Task: estimate the rev-vdW-DF2 with HSE06 band edges result for Na on Zn's site in MgZn3Se4 [P-43m] (an ordered alloy, with the pure elements as reservoirs) (remark: not checked against measurements).
Answer: energy of defect formation with the Fermi level at the gap centre 0.45 eV and equilibrium charge state for a mid-gap Fermi level -1 e

Task: estimate the rev-vdW-DF2 with HSE06 band edges result for Cd on Ti's site in rhombohedral BaTiO3 [R3m] (with the pure elements as reservoirs) (remark: not checked against measurements).
Answer: energy of defect formation with the Fermi level at the gap centre 7.31 eV and equilibrium charge state for a mid-gap Fermi level -2 e

Q: What does HSE give for B on Mg's site in MgZnO2 [Pmc21] (an ordered alloy, with the pure elements as reservoirs) (remark: not checked against measurements)?
A: The energy of defect formation with the Fermi level at the gap centre is 0.43 eV, the equilibrium charge state for a mid-gap Fermi level is 1 e and the E_f(q = +1, EF = E_VBM) is -1.50 eV.

Q: What does r2SCAN+rVV10 with HSE06 band edges give for Ir on Al's site in In3AlAs4 [P-43m] (an ordered alloy, with the pure elements as reservoirs) (remark: not checked against measurements)?
A: The energy of defect formation with the Fermi level at the gap centre is 2.77 eV and the equilibrium charge state for a mid-gap Fermi level is 1 e.

Task: estimate the HSE result for Bi at the Al position in MgAl2O4 spinel [Fd-3m, cubic] (atoms exchanged with reservoirs of the pure elements) (remark: not checked against measurements).
Answer: energy of defect formation with the Fermi level at the gap centre 8.43 eV, equilibrium charge state for a mid-gap Fermi level 0.00 e, E_f(q = +2, EF = E_VBM) 3.30 eV, E_f(q = +1, EF = E_VBM) 5.78 eV, E_f(q = 0, EF = E_VBM) 8.43 eV and E_f(q = -2, EF = E_VBM) 20.80 eV

Task: estimate the rev-vdW-DF2 with HSE06 band edges result for Sc on Sr's site in cubic SrTiO3 [Pm-3m] (with the pure elements as reservoirs) (remark: not checked against measurements).
Answer: energy of defect formation with the Fermi level at the gap centre -0.69 eV and equilibrium charge state for a mid-gap Fermi level 1 e

Q: What does r2SCAN+rVV10 with HSE06 band edges give for Er at the Pb position in clausthalite (PbSe) (atoms exchanged with reservoirs of the pure elements) (remark: the guest's 4f shell is frozen; not checked against measurements)?
A: The energy of defect formation with the Fermi level at the gap centre is -3.62 eV and the equilibrium charge state for a mid-gap Fermi level is 1 e.

Task: estimate the r2SCAN with HSE06 band edges result for Be on Cd's site in zinc-blende CdS [F-43m] (with the pure elements as reservoirs) (remark: not checked against measurements).
Answer: energy of defect formation with the Fermi level at the gap centre -0.25 eV and equilibrium charge state for a mid-gap Fermi level 0.00 e

Q: What does r2SCAN with HSE06 band edges give for Mg at the La position in hexagonal La2O3 [P-3m1, trigonal] (atoms exchanged with reservoirs of the pure elements) (remark: not checked against measurements)?
A: The energy of defect formation with the Fermi level at the gap centre is 3.32 eV and the equilibrium charge state for a mid-gap Fermi level is -1 e.

Q: What does r2SCAN+rVV10 with HSE06 band edges give for Cl in an interstitial position in galena (PbS) (atoms exchanged with reservoirs of the pure elements) (remark: a lower state may be missing; the guest may have taken a host atom's site; not checked against measurements)?
A: The energy of defect formation with the Fermi level at the gap centre is 0.64 eV and the equilibrium charge state for a mid-gap Fermi level is 1 e.

Task: estimate the HSE result for Si in an interstitial position in cubic ordered Ga0.75Al0.25P [P-43m, cubic] (ordered compound, μi set to the pure elements) (remark: a lower state may be missing; the guest may have taken a host atom's site; not checked against measurements).
Answer: energy of defect formation with the Fermi level at the gap centre 4.53 eV, equilibrium charge state for a mid-gap Fermi level 0.00 e, E_f(q = +4, EF = E_VBM) 1.28 eV, E_f(q = 0, EF = E_VBM) 4.53 eV and E_f(q = -2, EF = E_VBM) 8.55 eV

Q: What does r2SCAN+rVV10 with HSE06 band edges give for interstitial Si in GaAlSb2 [P-4m2] (an ordered alloy, with the pure elements as reservoirs) (remark: a lower state may be missing; not checked against measurements)?
A: The energy of defect formation with the Fermi level at the gap centre is 3.11 eV and the equilibrium charge state for a mid-gap Fermi level is 2 e.

Task: estimate the rev-vdW-DF2 with HSE06 band edges result for Ba at the Nb position in ferroelectric LiNbO3 (atoms exchanged with reservoirs of the pure elements) (remark: not converged with the cell's size; not checked against measurements).
Answer: energy of defect formation with the Fermi level at the gap centre 6.13 eV and equilibrium charge state for a mid-gap Fermi level -3 e

Task: estimate the r2SCAN+rVV10 with HSE06 band edges result for interstitial F in Mg3CdTe4 [P-43m] (an ordered alloy, with the pure elements as reservoirs) (remark: a lower state may be missing; not checked against measurements).
Answer: energy of defect formation with the Fermi level at the gap centre -3.86 eV and equilibrium charge state for a mid-gap Fermi level -1 e

Task: estimate the r2SCAN+rVV10 with HSE06 band edges result for Pd at the Mo position in alpha-MoTe2 (atoms exchanged with reservoirs of the pure elements) (remark: not checked against measurements).
Answer: energy of defect formation with the Fermi level at the gap centre 1.89 eV and equilibrium charge state for a mid-gap Fermi level 0.00 e

Q: What does r2SCAN with HSE06 band edges give for H at the Se position in cubic ordered ZnSe0.25S0.75 [P-43m, cubic] (ordered compound, μi set to the pure elements) (remark: not checked against measurements)?
A: The energy of defect formation with the Fermi level at the gap centre is 3.07 eV and the equilibrium charge state for a mid-gap Fermi level is 1 e.

Q: What does r2SCAN with HSE06 band edges give for vanadium at the Pb position in tetragonal PbTiO3 (atoms exchanged with reservoirs of the pure elements) (remark: not checked against measurements)?
A: The energy of defect formation with the Fermi level at the gap centre is -1.44 eV and the equilibrium charge state for a mid-gap Fermi level is 1 e.

Task: estimate the r2SCAN with HSE06 band edges result for Fe at the B position in monoclinic Al7BN8 [Cm, monoclinic] (ordered compound, μi set to the pure elements) (remark: not checked against measurements).
Answer: energy of defect formation with the Fermi level at the gap centre 0.58 eV and equilibrium charge state for a mid-gap Fermi level 0.00 e

Task: estimate the r2SCAN+rVV10 with HSE06 band edges result for interstitial Pd in rhombohedral Bi2Se3 [R-3m] (with the pure elements as reservoirs) (remark: a lower state may be missing; not checked against measurements).
Answer: energy of defect formation with the Fermi level at the gap centre 0.54 eV and equilibrium charge state for a mid-gap Fermi level 1 e

Q: What does r2SCAN+rVV10 with HSE06 band edges give for Si on Mg's site in MgZnSe2 [P-4m2] (an ordered alloy, with the pure elements as reservoirs) (remark: not checked against measurements)?
A: The energy of defect formation with the Fermi level at the gap centre is 3.19 eV and the equilibrium charge state for a mid-gap Fermi level is 2 e.

Task: estimate the HSE result for W at the Zn position in zinc blende ZnS [F-43m, cubic] (atoms exchanged with reservoirs of the pure elements) (remark: a hybrid suits this metal reservoir poorly; not checked against measurements).
Answer: energy of defect formation with the Fermi level at the gap centre 4.13 eV, equilibrium charge state for a mid-gap Fermi level 1 e, E_f(q = +2, EF = E_VBM) 0.93 eV, E_f(q = +1, EF = E_VBM) 2.45 eV, E_f(q = 0, EF = E_VBM) 4.85 eV and E_f(q = -1, EF = E_VBM) 8.11 eV

Task: estimate the r2SCAN with HSE06 band edges result for Gd at the Sc position in cubic Sc2O3 (substitutional on Wyckoff site 24d with 6 oxygen atoms around it at a mean 2.12 Å, each species in equilibrium with its pure element) (remark: the guest's 4f shell is frozen; not checked against measurements).
Answer: energy of defect formation with the Fermi level at the gap centre 0.85 eV and equilibrium charge state for a mid-gap Fermi level 0.00 e

Task: estimate the r2SCAN with HSE06 band edges result for Nb at the Sc position in monoclinic ordered Sc0.125Al0.875N [Cm, monoclinic] (ordered compound, μi set to the pure elements) (remark: not checked against measurements).
Answer: energy of defect formation with the Fermi level at the gap centre 2.21 eV and equilibrium charge state for a mid-gap Fermi level 2 e

Task: estimate the HSE result for Ce on Zr's site in ZrSiO4 [I41/amd] (with the pure elements as reservoirs) (remark: a hybrid suits this metal reservoir poorly; not checked against measurements).
Answer: energy of defect formation with the Fermi level at the gap centre 0.28 eV, equilibrium charge state for a mid-gap Fermi level 0.00 e, E_f(q = 0, EF = E_VBM) 0.28 eV and E_f(q = -1, EF = E_VBM) 3.90 eV

Task: estimate the rev-vdW-DF2 with HSE06 band edges result for Pd on B's site in BN [F-43m] (with the pure elements as reservoirs) (remark: not converged with the cell's size; not checked against measurements).
Answer: energy of defect formation with the Fermi level at the gap centre 11.95 eV and equilibrium charge state for a mid-gap Fermi level 0.00 e

Q: What does rev-vdW-DF2 with HSE06 band edges give for Cd on In's site in InAl3P4 [P-43m] (an ordered alloy, with the pure elements as reservoirs) (remark: not checked against measurements)?
A: The energy of defect formation with the Fermi level at the gap centre is 0.63 eV and the equilibrium charge state for a mid-gap Fermi level is -1 e.

Q: What does r2SCAN with HSE06 band edges give for Ba at the Sr position in Aurivillius-phase SrBi2Ta2O9 [Cmc21, orthorhombic] (atoms exchanged with reservoirs of the pure elements) (remark: not checked against measurements)?
A: The energy of defect formation with the Fermi level at the gap centre is 0.50 eV and the equilibrium charge state for a mid-gap Fermi level is 0.00 e.

Q: What does rev-vdW-DF2 with HSE06 band edges give for Si in an interstitial position in luzonite Ga0.75Al0.25As (ordered compound, μi set to the pure elements) (remark: a lower state may be missing; not checked against measurements)?
A: The energy of defect formation with the Fermi level at the gap centre is 3.65 eV and the equilibrium charge state for a mid-gap Fermi level is 2 e.

Task: estimate the HSE result for N at the As position in tetragonal ordered AlSb0.5As0.5 [P-4m2, tetragonal] (ordered compound, μi set to the pure elements) (remark: not checked against measurements).
Answer: energy of defect formation with the Fermi level at the gap centre 0.89 eV, equilibrium charge state for a mid-gap Fermi level 0.00 e and E_f(q = 0, EF = E_VBM) 0.89 eV

Q: What does rev-vdW-DF2 with HSE06 band edges give for Br at the O position in α-MoO3 (Wyckoff position 4c, 1-fold coordinated by Mo, mean distance 1.67 Å, elemental reservoirs) (remark: a lower state may be missing; not converged with the cell's size; not checked against measurements)?
A: The energy of defect formation with the Fermi level at the gap centre is 1.99 eV and the equilibrium charge state for a mid-gap Fermi level is 1 e.

Q: What does HSE give for Er at the Al position in monoclinic YAl3N4 [Cm, monoclinic] (chemically ordered alloy, 2a site, 4 N neighbors, mean bond length 1.96 Å, elemental reservoirs) (remark: the guest's 4f shell is frozen; not checked against measurements)?
A: The energy of defect formation with the Fermi level at the gap centre is -0.36 eV, the equilibrium charge state for a mid-gap Fermi level is 0.00 e and the E_f(q = 0, EF = E_VBM) is -0.36 eV.

Task: estimate the HSE result for Pd in an interstitial position in orthorhombic GeAsSe [Pnna, orthorhombic] (atoms exchanged with reservoirs of the pure elements) (remark: a lower state may be missing; a hybrid suits this metal reservoir poorly; not checked against measurements).
Answer: energy of defect formation with the Fermi level at the gap centre 0.17 eV, equilibrium charge state for a mid-gap Fermi level 0.00 e, E_f(q = +2, EF = E_VBM) -1.09 eV, E_f(q = +1, EF = E_VBM) -0.64 eV and E_f(q = 0, EF = E_VBM) 0.17 eV